Compound; System; Functional; Remark; E_kin(reflected Ne) [eV]; Fraction of incident energy retained by the reflected Ne [%]; Angle between the outgoing direction of the reflected Ne and the surface normal [deg]; Deflection angle of the reflected Ne from its incoming direction [deg]
GaN(0001), with three Cl for every four top Ga atoms; one impact of a neutral 25 eV Ne atom, incident along the normal, on a line that passes 1.42 Å from Cl 1.8 Å above the top and 0.16 Å from Ga 0.1 Å below the top, slab at 0 K; r2SCAN molecular dynamics; "not checked against measurements; one trajectory, not a mean"; 9.19; 36.8; 14; 166